Computed values

monolayer of MoS2, then modified (S replaced by F: 2.9 per nm²), recoil ejection of MoF from the surface, kick along the outward normal to the group MoF as a whole with ligands that it shared with its neighbours, which has 3 Mo-S, 2 Mo-F and 1 F-Mo bonds to the surface and whose Mo lies 1.51 Å below the highest atom, 1.40 nm² cell at 0 K / r²SCAN / average Mo-S bond length to the surface before the kick: 2.38 angstrom / average Mo-F bond length to the surface before the kick: 2.17 angstrom / pre-recoil F–Mo bond distance between the kicked species and the surface: 2.22 angstrom / Mo-F bond length within the group before the kick: 2.10 angstrom / initial net Bader charge of the group: 0.65 e / QTAIM charge of the kicked Mo atom prior to the kick: 1.33 e
H<sub>3</sub>O⁺-assisted hydrolysis of In(NH<sub>2</sub>)<sub>2</sub>(NH<sub>3</sub>)–NHIn(NH<sub>2</sub>)<sub>2</sub>(NH<sub>3</sub>) (a cluster mimicking InN) at the In–N bond in water, hydrolysis reaction, 3 additional explicit waters, etchant concentration 1 mol/L / PBE0-D3(BJ)/SMD//B3LYP-D4 (remark: this method missed its lab check; includes the metal's uptake of water; the metal may hold too few waters; forms with a further bridge, which can be much lower, were left out) / Gibbs free energy of association of the separated reactants into the reactant complex at 25 °C: -325.1 kJ/mol / ΔG‡ (In–N cleavage, 25 °C, vs. separated reactants): -251.3 kJ/mol / product-complex free energy at 25 °C, referenced to the free reactants: -289.5 kJ/mol
aluminum arsenide (AlAs) (No. 216), Si_Al substitutional defect at a 90° Shockley partial with As core, Burgers vector 1/6⟨112⟩, line along ⟨110⟩, glide plane (111), core structure: glide set, with the double-period reconstruction, one defect per 16.1 Å of line / HSE06 on r²SCAN geometries (remark: not checked against measurements) / stable q (core site, E<sub>F</sub> − E<sub>V</sub> = E<sub>g</sub>/2): 1 e / most stable charge state in the bulk with the Fermi level at mid-gap: 1 e
A-lanthana, Zn on the La site, charge 0, spin 1/2, about Cs symmetry, nucleus: O with 5 La at 2.70 to 2.80 Å and 3 O at 2.97 to 3.11 Å, with the most spin / HSE06 (remark: a lower, rearranged state exists) / principal component of A(¹⁷O) with the smallest absolute value: 86.0 MHz / ¹⁷O principal hyperfine coupling constant (middle by magnitude): 86.6 MHz / oxygen-17 hyperfine interaction tensor eigenvalue farthest from zero: -291 MHz / core correction A<sub>1c</sub> to the ¹⁷O Fermi-contact hyperfine coupling: 108 MHz
Ge(100)(2×1) with two H atoms per dimer (one on each Ge), etch step (*Ge)GeF3 → *GeF + GeF2(g) (GeF2 leaving; once the site has reacted with 2 HF), 1.28 nm² surface cell / rev-vdW-DF2//r²SCAN+rVV10 (remark: r2SCAN+rVV10 missed its lab check on desorption; may include the relief of strain in an etched pit) / reaction energy for infinitely separated products: 0.87 eV
Mg_Ga + H near the interface of amorphous HfO<sub>2</sub> on amorphous InGaZnO<sub>4</sub>, 3.1 Å deep in a-InGaZnO<sub>4</sub>, measured from interface 1 / HSE06 (remark: one site in one model; this method missed its lab check) / Fermi contact coupling of 17O at the atom carrying the most spin, charge state +1: -46.8 MHz
amorphous In-Ga mixed oxide with a molar In-to-Ga ratio of 1:1, Ga atom (bonded to 4 O; 3.65 Å from the defect) at interstitial H (charge +1; as a hydroxyl; nearest metals Ga at 2.5 Å, In at 2.6 Å, Ga at 2.6 Å, Ga at 2.7 Å and In at 2.8 Å) / r²SCAN (remark: such values missed their lab check; a learned potential made the glass; includes a lasting rearrangement of the glass) / NQCC C_Q for Ga-71: -8.2 MHz / asymmetry parameter of the nuclear quadrupole interaction: 0.48
isolated Sb atom dissolved in sp²-bonded a-BN, charge state q = 0, arithmetic mean over cells / PBEsol on r²SCAN geometries (remark: not checked against measurements; the glass is a bond-switching model; the guest binds to a flaw of the glass in some cells; a lower path may be missing; the glass settles at the lowest site, which raises the barrier; may be too low, as a lower state was found) / E<sub>m</sub> for migration 10 Å away from the lowest-energy site: 3.64 eV